- a-Si0.74B0.19Al0.07O1.733N0.091: r2SCAN with HSE06's shift (remark: a learned potential made the glass) calculated Tauc gap energy E_T 7.00 eV, real part of the refractive index at 633 nm 1.489